Within linear response in PBEsol, IrRhSr (Imma, no. 74) is found to have a λ_e-ph of 2.15. NiP3Si2 (Imm2, no. 44) was studied in r2SCAN meta-GGA, where its r2SCAN plasma frequency equals 2.63 eV, its electrical resistivity of a square nanowire 8 nm wide at 300 K (r2SCAN) equals 33.3 μΩ-cm, its phonon-limited resistivity at 77 K from the Ziman formula (r2SCAN) equals 5.07 μΩ-cm, its phonon-limited TCR at 300 K equals 0.39 % per K, its τ_Drude (300 K, r2SCAN) equals 20.6 fs and its resistivity anisotropy ρ_max/ρ_min (r2SCAN) equals 2.38.